We ran rev-vdW-DF2 on a bilayer of H-WSeTe (Te-W-Se from the bottom) on H-WSeTe (Se-W-Te from the bottom) in AbA AcA stacking (stacking order: bottom → top, anions: uppercase) (remark: not checked against measurements; sensitive to the choice of valence shells) and found that its ΔE relative to AbA BaB stacking is 92.62 meV per unit cell and its vertical distance between the nearest atomic planes of adjacent layers is 4.139 Å.